Calculated properties

Within ωB97M-V/SMD//B3LYP-D4 with 12 explicit outer waters, TeO₃²⁻ (aq) (singlet trigonal-pyramidal species) is found to have a mean net charge of the outer water shell from IAO population analysis of -0.86 e.